Relaxed structures from a DFT study of interstitial O near the interface of Al2O3 on GaN(0001)

They can include metastable forms and reference structures, such as a clean host or a free molecule. Learned potentials proposed many of the starting structures, and made any amorphous part.

A periodic cell (Al104Ga150H8N150O159, charge -1, net moment 1 μB), relaxed in HSE06:
571
Lattice="11.037 11.47 0 -11.92 11.47 0 -0.3313 -0.3754 23.6772" pbc="T T T"
N 2.55 4.022 0.016
N -3.614 5.499 0.048
N 0.794 10.094 0.047
N -0.517 4.79 0.12
N -3.163 13.931 0.136
N 8.307 13.931 0.117
N 2.09 15.472 0.089
N -0.952 16.255 0.135
N -4.036 16.978 0.067
N 0.367 21.551 0.055
N 0.35 1.692 0.181
N 4.775 6.291 0.222
N -4.51 8.554 0.157
N 6.981 8.564 0.168
N -7.566 9.356 0.204
N 3.909 9.376 0.196
N -5.37 11.645 0.24
N 6.104 11.646 0.241
N -0.102 13.159 0.208
N 4.31 17.73 0.178
N 1.695 7.073 0.255
N -1.426 7.83 0.285
N -2.323 10.89 0.291
N 9.17 10.898 0.283
N 1.251 18.529 0.267
N -1.858 19.303 0.303
Ga -9.74 13.687 0.648
Ga 4.312 4.481 0.737
Ga -8.917 10.644 0.727
Ga 2.545 10.631 0.748
Ga -6.75 12.961 0.663
Ga 4.721 12.953 0.676
Ga 1.719 13.665 0.713
Ga -4.553 15.217 0.681
Ga 6.919 15.21 0.673
Ga -0.989 3.013 0.76
Ga 1.246 5.239 0.769
Ga -1.893 6.002 0.796
Ga -4.919 6.751 0.773
Ga 3.487 7.586 0.832
Ga 0.346 8.357 0.83
Ga -5.804 9.831 0.828
Ga 5.677 9.831 0.832
Ga -0.514 11.338 0.806
Ga 7.869 12.204 0.848
Ga -1.435 14.484 0.788
Ga 3.875 15.937 0.757
Ga 0.792 16.713 0.81
Ga -2.325 17.477 0.815
Ga -5.338 18.231 0.795
Ga 3.046 19.041 0.83
Ga -0.085 19.829 0.846
Ga -0.936 22.814 0.79
Ga -2.787 9.081 0.882
Ga 8.704 9.092 0.886
Ga -3.615 12.204 0.859
N 2.122 2.213 2.644
N -0.971 2.977 2.714
N 4.311 4.497 2.709
N 1.236 5.268 2.725
N -1.863 6.02 2.75
N -4.946 6.791 2.735
N -8.929 10.631 2.701
N 2.541 10.627 2.715
N -0.525 11.377 2.749
N -6.727 12.919 2.661
N 4.744 12.915 2.668
N 1.672 13.674 2.683
N -1.413 14.447 2.739
N -4.517 15.205 2.685
N 6.956 15.203 2.676
N 3.867 15.962 2.72
N -0.958 22.851 2.735
N 6.543 6.794 2.752
N 3.44 7.572 2.767
N 0.355 8.334 2.768
N -2.752 9.093 2.808
N 8.732 9.097 2.811
N -5.824 9.859 2.767
N 5.652 9.859 2.769
N -3.628 12.166 2.788
N 7.851 12.166 2.777
N 0.791 16.735 2.753
N -2.298 17.488 2.767
N 3 19.034 2.766
N -0.08 19.802 2.78
Ga 0.367 1.706 3.339
Ga 2.553 3.981 3.345
Ga -8.484 12.418 3.326
Ga 2.992 12.409 3.347
Ga -6.277 14.692 3.327
Ga 5.201 14.688 3.333
Ga -0.528 4.755 3.371
Ga -3.634 5.503 3.356
Ga 4.768 6.278 3.354
Ga 1.674 7.045 3.387
Ga -1.418 7.806 3.389
Ga -4.519 8.572 3.406
Ga 6.965 8.576 3.409
Ga -7.605 9.364 3.368
Ga 3.871 9.364 3.377
Ga 0.796 10.114 3.405
Ga -2.299 10.885 3.405
Ga 9.188 10.891 3.391
Ga -5.41 11.661 3.368
Ga 6.07 11.66 3.365
Ga -0.087 13.168 3.369
Ga -3.191 13.958 3.379
Ga 8.291 13.96 3.361
Ga 2.11 15.448 3.368
Ga -0.972 16.223 3.399
Ga -4.071 16.972 3.37
Ga 4.325 17.745 3.362
Ga 1.237 18.515 3.401
Ga -1.855 19.277 3.394
Ga 0.364 21.589 3.393
N 0.351 1.697 5.302
N 2.541 3.987 5.31
N -0.535 4.753 5.328
N -3.63 5.52 5.309
N 4.759 6.292 5.311
N 1.663 7.045 5.338
N -1.417 7.81 5.34
N -7.609 9.357 5.322
N 3.865 9.36 5.328
N 9.186 10.883 5.339
N -5.403 11.654 5.32
N 6.075 11.655 5.315
N -8.494 12.41 5.293
N 2.979 12.408 5.307
N -0.096 13.162 5.328
N -3.182 13.94 5.338
N 8.298 13.944 5.317
N -6.276 14.697 5.292
N 5.2 14.696 5.294
N 2.097 15.453 5.326
N -4.07 16.986 5.323
N 4.318 17.76 5.316
N 1.224 18.51 5.348
N -1.856 19.277 5.344
N 0.346 21.576 5.338
N -4.512 8.59 5.351
N 6.967 8.59 5.351
N 0.781 10.107 5.35
N -2.296 10.882 5.354
N -0.976 16.218 5.353
Ga 4.315 4.501 5.92
Ga 3.431 7.567 5.95
Ga 7.848 12.154 5.95
Ga -6.734 12.921 5.945
Ga 4.742 12.919 5.946
Ga 6.965 15.211 5.944
Ga 3.871 15.971 5.928
Ga -0.085 -0.082 5.974
Ga 2.106 2.204 5.96
Ga -0.968 2.966 5.96
Ga 1.224 5.262 5.977
Ga -1.867 6.025 5.959
Ga -4.948 6.797 5.952
Ga 6.529 6.795 5.951
Ga -8.046 7.569 5.953
Ga 0.343 8.321 5.987
Ga -2.735 9.091 5.979
Ga 8.747 9.093 5.97
Ga -5.844 9.873 5.962
Ga 5.634 9.872 5.956
Ga -8.931 10.632 5.963
Ga 2.541 10.631 5.977
Ga -0.532 11.385 6.001
Ga -3.635 12.151 5.971
Ga 1.66 13.671 5.981
Ga -1.413 14.432 5.988
Ga -4.517 15.208 5.958
Ga 0.783 16.73 5.996
Ga -2.309 17.494 5.972
Ga -0.095 19.792 5.983
N 2.093 2.202 7.923
N -0.966 2.956 7.92
N -4.071 3.745 7.892
N 4.31 4.513 7.865
N 1.212 5.264 7.947
N -1.876 6.024 7.91
N -4.942 6.817 7.897
N 6.535 6.812 7.897
N -8.057 7.574 7.902
N 3.422 7.574 7.901
N 0.341 8.314 7.942
N -2.72 9.09 7.93
N -5.851 9.886 7.911
N 5.626 9.882 7.901
N -8.946 10.628 7.911
N 2.525 10.631 7.925
N -11.998 11.372 7.927
N -3.637 12.138 7.927
N 7.848 12.142 7.901
N -6.748 12.924 7.894
N 4.724 12.923 7.892
N 1.646 13.671 7.941
N -1.409 14.42 7.95
N -4.517 15.209 7.91
N 3.862 15.984 7.871
N -2.318 17.489 7.922
N -0.099 19.779 7.935
N -3.159 20.557 7.918
N -0.523 11.375 7.959
N 0.769 16.729 7.967
Ga -2.747 2.457 8.521
Ga 2.565 3.985 8.527
Ga -6.714 6.301 8.49
Ga 4.762 6.298 8.49
Ga -4.508 8.62 8.524
Ga 6.974 8.616 8.507
Ga -7.619 9.363 8.539
Ga 3.857 9.367 8.535
Ga 6.066 11.675 8.539
Ga -3.192 13.923 8.546
Ga -6.298 14.705 8.513
Ga 5.186 14.708 8.493
Ga 2.122 15.448 8.549
Ga 0.338 1.669 8.598
Ga -0.579 4.75 8.566
Ga -3.638 5.532 8.554
Ga 1.671 7.057 8.573
Ga -1.418 7.788 8.589
Ga -10.69 10.082 8.593
Ga 0.784 10.082 8.619
Ga -2.292 10.878 8.588
Ga 9.19 10.878 8.557
Ga -5.421 11.676 8.57
Ga -8.5 12.4 8.567
Ga 2.972 12.404 8.585
Ga -0.1 13.139 8.642
Ga -1.022 16.216 8.586
Ga -4.083 16.997 8.56
Ga 1.23 18.527 8.578
Ga -1.857 19.258 8.584
N -6.701 6.32 10.412
N 4.773 6.317 10.417
N 6.982 8.668 10.438
N -6.312 14.727 10.444
N 5.179 14.732 10.414
N -2.75 2.46 10.455
N 2.59 3.985 10.483
N -0.61 4.746 10.536
N -3.668 5.538 10.516
N -1.416 7.753 10.542
N -4.502 8.674 10.456
N -7.632 9.372 10.478
N 3.844 9.383 10.475
N -10.679 10.015 10.55
N -2.274 10.884 10.535
N 9.21 10.881 10.499
N -5.461 11.73 10.526
N 6.04 11.721 10.482
N -8.531 12.392 10.519
N 2.943 12.402 10.54
N -3.197 13.927 10.481
N 2.146 15.447 10.51
N -4.116 17.001 10.522
N -1.855 19.221 10.539
N 0.323 1.631 10.585
N 1.692 7.032 10.556
N 0.795 10.017 10.584
N -0.109 13.107 10.64
N -1.056 16.211 10.559
N 1.248 18.5 10.562
Ga -4.099 3.723 11.035
Ga 1.213 5.219 10.996
Ga 5.627 9.927 11.044
Ga 0.77 16.689 11.009
Ga 2.101 2.211 11.136
Ga -1.015 2.93 11.116
Ga 4.356 4.56 11.089
Ga -4.971 6.873 11.073
Ga 6.505 6.874 11.063
Ga -7.995 7.585 11.087
Ga 3.483 7.594 11.077
Ga -2.715 9.105 11.106
Ga 8.767 9.11 11.083
Ga -5.863 9.926 11.082
Ga 7.836 12.143 11.141
Ga 4.703 12.995 11.145
Ga -4.547 15.189 11.055
Ga 3.924 16.028 11.068
Ga -8.95 10.609 11.194
Ga 2.528 10.62 11.211
Ga -3.655 12.144 11.177
Ga -6.813 13.005 11.192
Ga 1.669 13.689 11.224
Ga -1.466 14.398 11.157
Ga -1.948 6.018 11.279
Ga 0.331 8.233 11.264
Ga -11.997 11.263 11.261
Ga -0.521 11.266 11.305
Ga -2.395 17.49 11.278
Ga -0.109 19.714 11.255
H -3.616 12.104 12.715
H 7.887 12.09 12.676
O 1.077 5.025 12.823
O -4.886 7.381 12.838
O 6.585 7.391 12.823
O 0.632 16.508 12.838
O -7.601 7.496 12.886
O 3.891 7.54 12.875
O -2.408 8.943 12.931
O -6.175 9.991 12.897
O 5.344 10.009 12.861
O 4.363 13.401 12.909
O -4.652 14.835 12.874
O 6.849 14.85 12.854
O 4.291 16.243 12.916
O -2.851 20.432 12.91
O 1.834 2.435 12.954
O -1.098 3.011 13.046
O -7.25 13.484 12.967
O -7.203 16.252 12.954
O -0.688 22.129 13.034
O -2.427 6.12 13.143
O -0.254 10.693 13.096
O -8.94 10.825 13.07
O 2.548 10.849 13.103
O 1.36 13.948 13.062
O -1.577 14.481 13.086
O -2.899 17.604 13.14
O 0.22 7.835 13.169
O -0.219 19.33 13.168
Al 0.532 3.547 13.738
Al -3.33 7.648 13.686
Al 5.124 14.776 13.728
Al -3.777 19.144 13.654
Al -2.772 2.919 13.843
Al -6.185 8.367 13.811
Al 5.312 8.399 13.799
Al -6.341 14.795 13.79
Al 0.009 15.079 13.793
Al 4.024 6.117 13.913
Al 4.168 10.893 13.911
Al -3.261 14.367 13.919
Al 3.561 17.535 13.927
Al 0.376 17.853 13.944
Al 0.818 6.352 13.952
Al -7.366 10.859 13.984
Al -0.917 9.188 14.083
Al -1.356 20.684 14.061
Al 1.107 11.137 14.323
Al -10.389 11.173 14.261
Al -8.982 13.829 14.376
Al 2.317 13.896 14.574
O 2.429 6.208 14.738
O 8.129 12.807 14.682
O 6.978 8.617 14.837
O -3.301 12.777 14.751
O -0.757 16.708 14.817
O 1.961 17.682 14.774
O -0.273 5.204 14.86
Al -2.108 5.719 14.938
O -4.522 8.611 14.86
Al -2.605 17.214 14.933
O 0.305 0.869 14.952
O -7.245 9.38 14.983
O 4.272 9.442 14.961
O -6.455 11.951 15.022
O 5.022 11.973 14.993
O 3.62 15.069 14.997
O -6.394 6.839 15.05
O 5.08 6.899 15.053
O -1.839 7.612 15.113
O -7.759 14.976 15.076
O -2.278 19.106 15.105
O 1.435 3.126 15.238
O -2.544 4.014 15.152
O 0.686 9.617 15.239
O -2.06 10.232 15.22
O 9.431 10.274 15.19
O -8.909 12.198 15.163
O -0.069 12.251 15.166
O -5.225 14.428 15.21
O 6.15 14.47 15.216
O -2.954 15.491 15.197
O 0.238 21.173 15.247
Al 9.635 12.013 15.283
O 2.528 12.248 15.255
Al -1.816 11.957 15.37
O 0.831 14.631 15.379
Al -4.949 12.619 15.594
Al 6.526 12.659 15.551
O -3.944 5.952 15.667
O -4.42 17.403 15.666
Al 7.974 9.632 15.92
Al -3.536 9.632 15.953
Al -4.989 7.312 16.127
Al 6.504 7.334 16.12
Al -4.037 4.23 16.265
Al -4.48 15.683 16.308
Al 0.6 1.994 16.432
Al 2.441 6.522 16.483
O 7.198 11.071 16.483
Al 4.012 12.327 16.491
Al 1.931 17.962 16.531
Al 4.082 9.183 16.648
O -4.259 11.088 16.555
Al -7.517 12.33 16.567
Al 0.133 13.413 16.641
Al -0.636 16.479 16.617
O -1.204 1.563 16.701
Al -0.094 5.067 16.685
Al -7.44 9.13 16.672
Al 3.892 15.443 16.723
O 0.751 6.574 16.844
O -8.958 8.229 16.836
O 2.608 8.243 16.817
Al -7.654 15.372 16.816
O -1.72 5.793 16.948
Al 0.957 9.036 16.882
O -1.632 12.873 16.853
O -2.212 17.284 16.941
Al 0.532 20.701 16.921
Al -1.876 7.584 17.042
O 0.282 17.869 16.954
Al -2.285 19.075 17.044
O -3.523 8.267 17.091
O 7.98 8.276 17.069
O -5.826 12.906 17.205
O 5.685 12.902 17.18
O -6.178 8.022 17.349
O 5.343 8.092 17.346
O 3.361 13.854 17.295
O 3.236 5.271 17.405
O -0.734 8.891 17.441
O -6.028 15.948 17.374
O 5.47 15.993 17.367
O 2.791 16.7 17.419
O 0.225 3.525 17.47
O -7.518 10.721 17.453
O 3.97 10.77 17.456
O -10.49 12.267 17.491
O -8.214 13.821 17.472
O -0.527 14.98 17.522
O -1.146 20.383 17.452
O -2.995 3.813 17.74
O -3.431 15.285 17.787
Al -2.012 2.409 17.985
Al 6.659 11.781 18.012
Al -2.365 13.926 18.033
Al -4.809 11.844 18.075
O 1.034 12.86 18.111
O -9.931 9.841 18.544
O 1.53 9.851 18.463
Al -2.379 5.308 18.698
O 8.03 12.559 18.678
Al -2.855 16.823 18.7
O -3.449 12.648 18.758
O -1.783 7.181 18.987
Al 2.872 13.805 18.99
O -2.218 18.653 18.981
Al -6.409 7.656 19.07
Al 5.091 7.724 19.062
Al -1.197 9.322 19.114
Al -1.622 20.809 19.138
O -5.562 10.76 19.234
O 5.894 10.782 19.239
Al -10.399 11.497 19.221
Al 1.077 11.454 19.196
Al -6.006 16.125 19.187
Al 5.46 16.098 19.193
O -0.641 11.033 19.317
Al -8.624 13.839 19.273
O 1.684 15.143 19.347
O 1.48 1.794 19.39
Al 0.423 3.308 19.384
O -0.7 4.933 19.373
Al 2.962 5.482 19.394
O 4.694 6.054 19.405
O 1.672 6.731 19.427
O -7.736 8.775 19.425
O 3.742 8.834 19.431
O -2.789 10.111 19.376
O 8.689 10.096 19.382
Al -7.37 10.602 19.359
Al 4.079 10.664 19.358
Al -0.145 14.919 19.393
Al 2.482 16.788 19.375
O 4.212 17.461 19.433
O -1.085 22.508 19.373
O -1.066 2.259 19.456
O 2.247 3.918 19.512
O -1.383 13.658 19.524
O -1.216 16.409 19.464
O 1.231 18.101 19.472
O -8.4 12.011 19.633
O 2.935 12.078 19.59
O -3.928 5.174 19.706
Al 1.923 8.496 19.663
Al -2.083 11.966 19.685
Al 9.407 11.999 19.681
O 4.376 14.735 19.681
O -7.011 14.769 19.747
O -4.374 16.682 19.721
Al 1.491 19.905 19.672
Al -0.192 6.643 19.791
Al -0.639 18.121 19.806
O -4.986 8.082 19.943
Al -4.361 9.669 19.866
Al 7.116 9.711 19.89
O 6.504 8.121 19.958
O 0.089 8.511 20.098
O -0.344 19.947 20.101
O 1.13 11.197 21.138
O -10.284 11.1 21.17
O 0.518 3.603 21.326
O 3.971 10.642 21.326
O 0.098 15.081 21.321
O 2.611 16.589 21.308
O 3.053 5.295 21.379
O -7.456 10.561 21.358
O -2.601 12.094 21.426
O 8.865 12.109 21.411
O -5.162 13.561 21.399
O 6.295 13.563 21.356
O -0.711 6.299 21.529
O -9.436 8.576 21.498
O 2.034 8.683 21.478
O -8.496 13.781 21.462
O 5.371 16.236 21.545
O -2.518 3.861 21.596
Al -3.871 5.127 21.648
O -4.233 9.744 21.636
Al -8.719 11.894 21.612
O 2.963 13.752 21.551
Al -6.634 14.447 21.578
Al 4.804 14.413 21.565
O -2.95 15.334 21.607
O -6.093 16.291 21.6
O -1.139 17.779 21.56
Al 2.249 3.722 21.736
O -3.459 6.915 21.729
O 7.242 9.78 21.657
Al 2.71 11.929 21.682
Al -4.304 16.617 21.668
O -3.889 18.405 21.742
O -6.641 7.62 21.758
O 4.848 7.681 21.772
O -1.454 9.262 21.768
Al 0.462 9.602 21.773
O -1.882 20.729 21.769
Al 0.059 21.034 21.783
Al -0.865 4.505 21.904
Al -4.848 8.061 21.894
Al 6.646 8.087 21.904
Al -3.551 13.608 21.926
Al 7.908 13.612 21.906
Al 1.795 15.108 21.876
Al -1.304 15.989 21.923
Al 4.511 5.941 22.049
Al -7.817 8.97 22.026
Al 3.662 9.023 22.015
Al 4.04 17.352 21.99
Al -1.846 7.517 22.132
Al -2.72 10.471 22.148
Al 8.782 10.482 22.138
Al -2.276 18.996 22.153
H -0.005 1.301 22.839
H 1.383 6.726 22.914
H -5.671 11.232 22.898
H 5.81 11.238 22.9
H -0.458 12.766 22.867
H 0.919 18.189 22.927
N -8.803 11.995 23.623
N 2.65 11.985 23.66
N -6.649 14.348 23.66
N 4.821 14.334 23.659
